Simulation summary

Calculations on an Al atom (bonded to 1 H at 1.61 Å and 4 O at 1.83 to 1.99 Å; bonded to the added H; 4.7 Å into the amorphous Al2O3 from the interface at the Ga face (0001) of GaN) at interstitial H (charge -1; 4.2 Å into the amorphous Al2O3 from the interface at the Ga face (0001) of GaN) in a stack of Al2O3 on (0001)-oriented GaN with HSE06 (remark: one small model of the interface; the glass has partly ordered) yield a q_IAO(Al) in the ground state of 1.16 e.